Task: estimate the PET-MAD-S 1.6 (machine-learned potential) result for a two-dimensional crystal of MgCl2 (anhydrous magnesium chloride).
Answer: lowest Γ-point phonon frequency excluding acoustic modes (imaginary reported as negative) 154.1 1/cm

Q: What does PET-OMAD-S (machine-learned potential) give for cubic Ba4N2S (Fd-3m)?
A: The lowest Γ-point phonon frequency excluding acoustic modes (imaginary reported as negative) is 29.05 1/cm.